WC run on Al3Zn4AuSr2 (space group P-4m2, No. 115), neutral vacant Sr site (Va_Sr), 40-atom supercell finished: density of states within about 0.4 eV of the Fermi energy = 0.417 states/eV per atom
PET-OMat-S (machine-learned potential) run on Rh3MnSc2 (space group Cmmm, No. 65) finished: volume = 15.9 Å3/atom
DFT (r2SCAN) run on SrCu2In5 (space group C2/m) finished: density of states within about 0.2 eV of the Fermi energy = 0.293 states/eV per atom
DFT (r2SCAN) run on WNb4TiC4 (space group P-1, No. 2), Sc-for-Ti substitution (Sc_Ti), sublattice concentration 1/4 finished: density of states within about 0.4 eV of the Fermi energy = 0.367 states/eV per atom
DFT (r2SCAN) run on Sn2BaTe3(10-10) slab (space group P-3m1, No. 164), film thickness 15.9 Å finished: IP = 4.58 eV
hybrid DFT (HSE06) run on AgBa2 (space group I4/mmm, No. 139) finished: density of states within about 0.2 eV of the Fermi energy = 0.862 states/eV per atom, mean carrier speed at the Fermi energy = 4.413 10⁵ m/s
PET-MAD-S 1.6 (machine-learned potential) run on HgLiFrSe2 (space group I-4m2, No. 119) finished: isotropic shear modulus μ (Hill approximation) = 15.02 GPa, polycrystalline Young's modulus (Hill) = 37.46 GPa, C11 = 49.20 GPa, C12 = 8.67 GPa, C13 = 15.01 GPa, C33 = 46.89 GPa
vdW-DF2 run on BiSbAs2 (space group R3m, No. 160), Sn-for-Sb substitution (Sn_Sb), sublattice concentration 1/7 finished: density of states within about 0.4 eV of the Fermi energy = 0.178 states/eV per atom
DFT-PBEsol run on baddeleyite-type TiO2(010) slab (space group P21/c, No. 14), film thickness 7.3 Å finished: electron affinity (EA) = 3.82 eV [measured: TiO2 (rutile, P42/mnm): electron affinity 4 eV (single crystal, vacuum-reduced n-type, derived using Au work function 4.9 eV, Au Schottky barrier height)]
PET-OMat-S+D3(BJ) (machine-learned potential) run on AgScBaSe3 (space group P21/m, No. 11) finished: B0 = 49 GPa
PET-OMAD-S+D3(BJ) (machine-learned potential) run on ZnHg2STe2 (space group I-4m2, No. 119) (remark: without LO-TO splitting) finished: maximum zone-center phonon frequency (no LO-TO splitting) = 233 1/cm
DFT-PBEsol run on In3Rh4Mg (space group I4/mmm, No. 139), neutral In antisite on the Mg site (In_Mg), 32-atom supercell, elemental reference states finished: formation energy E_f = 0.47 eV